When F on O's site in amorphous In-Zn oxide (In:Zn = 1:3) (at an O site originally bonded to Zn at 1.93 Å, Zn at 1.96 Å, In at 2.17 Å, Zn at 2.19 Å) is calculated with HSE06 (relaxed in HSE06) (remark: a learned potential made the glass; not checked against measurements; one site in one model), the E_CBM - E(+/-) is -0.90 eV.
We ran HSE on H interstitial defect in amorphous InGaZnO₄ (site-averaged (4 sites), 2 In around each site) (remark: a learned potential made the glass; not checked against measurements; in r2SCAN it would probably ionise first at some sites; a larger cell would probably lower r2SCAN's barrier at most sites) and found that its smallest single-jump barrier for metal-bonded H to form a hydroxyl group, charge state -1 is 1.08 eV.
When the reaction H* + H* → H2(g) (recombinative desorption) at two neighbouring top atoms (N-H and N-H) on GaN(0001̄):H (θ(H) = 3/4, in-plane cell area 1.05 nm²) is calculated with r²SCAN+rVV10 (remark: this method missed its lab check on barriers; a lower path may exist; a spin crossing wasn't calculated; an unconfirmed saddle), the forward activation energy is 5.40 eV.
We ran HSE06 on r²SCAN+rVV10 geometries on GaN:Sc (8.33 cat%), layered hexagonal structure with the layers fixed flat (-3% biaxial strain relative to the wurtzite phase's (0001) plane, one Ga₄₄Sc₄N₄₈ SQS cell) (remark: not checked against measurements) and found that its valence-band maximum (VBM) position vs. that of the WZ film, with energies lined up at the anions is -0.10 eV and its conduction-band edge referenced to that of the wurtzite film, with anion-site alignment is -0.68 eV.
When TiP-type ZrAs [P6₃/mmc] (crystal structure from r2SCAN) is calculated with LAK, the areal ballistic conductance for transport normal to the (0001) plane is 0.216 ×10¹⁵ S/m², the areal ballistic conductance for transport normal to the (101̄0) plane is 0.299 ×10¹⁵ S/m², the areal ballistic conductance for transport normal to the (112̄0) plane is 0.306 ×10¹⁵ S/m² and the areal ballistic conductance for transport normal to the (101̄1) plane is 0.295 ×10¹⁵ S/m².
When CH₂CHCHCO(ads) on Rh(111) is calculated with detailed balance with unit sticking on optB88-vdW//rev-vdW-DF2 (remark: the same calculation in rev-vdW-DF2 missed its lab check on binding energies), the log10(k_des/s⁻¹) at 200 °C is -10.6, the log10(k_des/s⁻¹) at 300 °C is -5.3 and the log10(k_des/s⁻¹) at 400 °C is -1.7.
When a two-atom system of uncharged Br and Hf in free space (putative electronic ground state) is calculated with scalar-relativistic r²SCAN, the energy of the second-lowest electron configuration found relative to the lowest at r = 0.4 Å is 0.65 eV, the energy of the second-lowest electron configuration found relative to the lowest at r = 0.45 Å is 0.10 eV, the energy of the second-lowest electron configuration found relative to the lowest at r = 0.5 Å is 0.27 eV, the energy of the second-lowest electron configuration found relative to the lowest at r = 1 Å is 0.04 eV, the energy of the second-lowest electron configuration found relative to the lowest at r = 1.2 Å is 0.85 eV and the energy of the second-lowest electron configuration found relative to the lowest at r = 1.3 Å is 0.37 eV.
We ran r²SCAN+rVV10 on wurtzite AlN with 16.7% Zn and 16.7% Si on the cation sublattice (film orientation (0001), +3% biaxial strain, Al₃₂Zn₈Si₈N₄₈ simulation cell, one quasi-random structure) (remark: not checked against measurements) and found that its a-axis lattice parameter is 3.191 Å and its c-axis length is 4.911 Å.
When the reaction NH2* + aniline → NHPh* + NH3 (surface group's replacement) on amorphous Si2N2O with 1.7 NH2, 3.4 OH and 3.4 NH per nm² (simulation box cross-sectional area: 1.18 nm2) is calculated with HSE06-D3(BJ)//r²SCAN+rVV10 (remark: its edge-sharing tetrahedra may be unusually reactive; one patch of a glass that a learned potential made), the computed energy gap of the reacted thin slab including surface states once any gaseous product has left is 4.99 eV, the E_HOMO − E_vac of the slab after the reaction step with any gaseous product removed is -5.96 eV and the lowest unoccupied energy level of the product slab with respect to vacuum, without any gaseous by-product is -0.97 eV.
We ran ωB97X-D3(BJ) on gaseous AlMe(OSiMe3)⁻ (singlet, anion of: methyl(trimethylsiloxo)aluminium) and found that its Hirshfeld atomic charge of Al is -0.14 e, its Hirshfeld fragment charge of the CH3 ligand is -0.38 e and its Hirshfeld charge on the trimethylsiloxo ligand is -0.48 e.
We ran RPBE//rev-vdW-DF2 on the reaction AlH(N(CH3)2)* → Al(N(CH3)2)* + H* on Al-terminated γ-TiAl(110) (remark: no saddle, as the path falls straight to the products) and found that its energy barrier of the proposed pathway from the adsorbed reactant is 0.40 eV.
When the extrinsic stacking fault on (111) in GaAs [F-43m] (repeated every 52 Å) is calculated with r²SCAN (remark: not checked against measurements; a shift away from the gap comes only from the repetition), the computed bandgap narrowing is 0.009 eV, the ΔE_v relative to the perfect crystal is 0.020 eV and the CBM shift relative to the perfect crystal is 0.011 eV.
When a pair made of interstitial fluorine and aluminum substituting for hafnium (Fᵢ–Al_Hf) in monoclinic HfO₂ (charge -1, spin 1/2, about C1 symmetry, nucleus: Al with 5 O at 1.83 to 2.13 Å, part of the defect, 3.58 Å from the atom with the most spin) is calculated with DD-PBE0 on HSE06 geometries (remark: this charge is never the stable one), the ²⁷Al C_Q is 7.01 MHz and the N↑ − N↓ in the atom's Voronoi cell is 0.000 electrons.
We ran rev-vdW-DF2 on the surface reaction CH₂CHC_ads → CHCHC_ads + H_ads on tetragonal MoSi₂(110) terminated by both Mo and Si atoms (remark: not checked against measurements) and found that its energy change of the surface reaction, each species adsorbed on its own is 0.08 eV.
We ran a collision-limit estimate on ωB97M(2)//PBE0-D3(BJ) on the gas-phase reaction NbMeF4 → NbF4 + Me (remark: not checked against measurements) and found that its upper limit of log10 k∞ (k∞ in s⁻¹) at 200 °C is -7.7, its upper limit of log10 k∞ (k∞ in s⁻¹) at 300 °C is -3.2 and its upper limit of log10 k∞ (k∞ in s⁻¹) at 400 °C is 0.0.
We ran optB88-vdW//rev-vdW-DF2 on the reaction N2* → 2 N* on N-terminated ε-TaN(10-11) (remark: the same calculation in rev-vdW-DF2 missed its lab check) and found that its E_a from the adsorbed reactant is 0.95 eV and its saddle-point energy with respect to the gaseous reactant is -0.83 eV.
When dissociative ionization of gas-phase MoCl(CO)₃ by electron impact to give Mo(CO)₃⁺ + Cl + 2e⁻ is calculated with B2GP-PLYP-D3(BJ)//ωB97X-D3(BJ) (remark: not checked against measurements), the thermochemical threshold at 0 K is 11.77 eV.
When polar o-ZrO₂ with 3.12% of the cations replaced by Ca and 1.56% of the O sites left vacant as compensation (film orientation (001), -2% biaxial strain, Zr₃₁CaO₆₃ simulation cell, one quasi-random structure) is calculated with r²SCAN+rVV10, the CN_eff(Ca) is 5.9, the average bond length l_av of Ca is 2.279 Å, the CN_eff(Zr) is 6.7, the average bond length l_av of Zr is 2.128 Å, the CN_eff(O) is 3.4 and the average bond length l_av of O is 2.128 Å.
We ran PBEsol on HSE06 geometries on Al on Hf's site next to a vacancy of O in HfZrO4 [Pc] (polar orthorhombic phase, Hf and Zr in alternate (001) planes, charge 0, spin 1/2, on the O site with 2 Hf and 2 Zr at a mean 2.19 Å, about C1 symmetry, nucleus: Hf with 7 O at 2.07 to 2.25 Å, 3.77 Å from the atom with the most spin) and found that its N↑ − N↓ in the atom's Voronoi cell is 0.005 electrons.
We ran scalar-relativistic r²SCAN on a two-atom system of uncharged Li and Sr in free space (lowest electronic state found, unrestricted calculation) and found that its expectation value of S² at a separation of 0.1 Å is 3.76, its expectation value of S² at a separation of 0.125 Å is 3.76, its expectation value of S² at a separation of 0.15 Å is 3.76, its expectation value of S² at a separation of 0.2 Å is 3.76, its expectation value of S² at a separation of 0.25 Å is 3.77 and its expectation value of S² at a separation of 0.3 Å is 3.77.
We ran GGA-PBEsol on ZnO, layered hexagonal, buckling suppressed by constraint, cation-site dopants Na (16.7%) and Al (16.7%) (zero pressure, one Zn₃₂Na₈Al₈O₄₈ SQS) (remark: not checked against measurements) and found that its relative energy (wurtzite phase = 0) is 73.0 meV per formula unit.
When intact adsorbed hexafluoroacetylacetone (enol) on bare monoclinic ZrO2(-111) (coverage 0.75 per nm²) is calculated with r²SCAN on r²SCAN+rVV10 geometries (remark: at best metastable, as a reacted form is lower), the adsorption-induced vacuum level shift ΔE_vac (relative to the surface without adsorbate) is 0.26 eV.
We ran transition-state theory on rev-vdW-DF2//r²SCAN+rVV10 (no better than guessing on published processes) on the initial uptake of tricarbonyl(trimethylenemethane)ruthenium after the inhibitor acetylacetone (enol) (100 Pa; a full layer wherever it stays) on bare Mo(110) versus amorphous SiO2 with 4.1 OH per nm² (precursor at 10 Pa) (remark: this method missed its lab check on sticking probabilities; first steps on ideal surfaces, not a film's selectivity; one patch of a glass that a learned potential made; the reference surface relaxed to a lower form; the slab has a lower form; this approach missed its lab check on selectivity; uptake on Mo(110) may be too high) and found that its log10 of the uptake rate ratio of Mo(110) to SiO₂ at 150 °C is -27.1.
When W on C's site in 4H-SiC [P63mc] (4H polytype, hexagonal (h) C site, neutral, W relaxed off the site, like an interstitial beside a vacancy) is calculated with r²SCAN, the interatomic distance between W and the closest of the silicon atoms neighboring it or its unrelaxed position is 2.21 Å, the stretching constant k(W–Si) for the nearest Si among atoms neighboring W or its starting site is 22.9 eV/Å², the distance r(W–Si) for the 2nd to 3rd nearest of the Si atoms adjacent to W or to its site before relaxation is 2.23 Å, the spring constant for stretching between tungsten and each of the 2nd through 3rd closest silicon atoms adjacent to it or to its initial position is 18.9 eV/Å², the W–C distance for the 2 nearest C atoms among the neighbors of W and of its initial site is 2.35 Å and the W–C bond-stretching force constant k (2 closest C among the neighbours of W and of its original site) is 6.5 eV/Å².